Simulation summary

Task: estimate the DFT-HSE06 result for Mg substituting for Ni in NiSi2 (Fm-3m) (1 in 16).
Answer: substitution energy 4.17 eV

Task: estimate the r2SCAN+D3(BJ)-ATM+SOC result for a substitutional Sn impurity at the Al site (Sn_Al) (site 1 of 3) in monoclinic GaAlPSb (Pm) (1-in-12 replacement) (remark: doubtful: it includes the strain energy of another functional's geometry).
Answer: substitution energy 1.81 eV

Q: What does r2SCAN+D3(BJ) give for monoclinic calcium cadmium iodide Ca₂CdI₆ (C2/m)?
A: The unit-cell parameter a is 15.96 Å, the lattice parameter b is 4.391 Å and the c-axis length is 10.36 Å.

Task: estimate the DFT-PBEsol result for IrSbP (P21/c).
Answer: calculated lowest direct band-gap energy E_dir 0.993 eV

Q: What does PBEsol+DMFT give for the (0001) surface of Co3Ni (P63/mmc) (7.9 Å film)?
A: The largest persistent d-electron local moment in the paramagnet is 1.133 μ_B, the largest instantaneous d-shell magnetic moment is 1.722 μ_B and the mass enhancement factor is 2.777.

Q: What does sX-LDA give for the (100) facet of orthorhombic Ga₅P₂Sb₃ (Imm2) (film thickness 8.3 Å)?
A: The VBM depth below vacuum is 5.31 eV.

Q: What does BEEF-vdW give for Ag substituting for Sc in Sc2C (P-3m1) (25% Ag)?
A: The electronic DOS in a window of about ±0.4 eV centered on the Fermi energy is 0.712 states/eV per atom.

Q: What does HSEsol give for the (112̄0) facet of hexagonal Ag₃Cu intermetallic (P6̄m2) (film thickness 5.6 Å)?
A: The work function φ is 4.16 eV.